With PBEsol, we obtain for AlBP2 [R3m] (+1.6% uniaxial strain along [0001], other dimensions held) (remark: without LO-TO splitting) an ω_max(Γ) of 687 1/cm.